| Formula | System | Theory | Remark | Ground-state partial charge on O from Bader analysis [e] | Bader charge on core-ionised O, counting the hole's positive charge [e] | ΔN$_{Bader}$ of the adsorbate (core-hole state minus ground state, overestimates charge transfer) |
|---|---|---|---|---|---|---|
| amorphous SiO$_2$ with 4.1 Si-CH$_3$ groups/nm² | O atom (in O2; bonded to O, and to Si of the surface) of reacted O2 (turned into CH3O2 (with CH3 from the slab, on Si)), adsorption density 0.69 nm⁻² | r²SCAN on r²SCAN+rVV10 geometries | one small patch, and a learned potential made the glass; other products may be lower | -0.84 | -0.46 | 0.37 |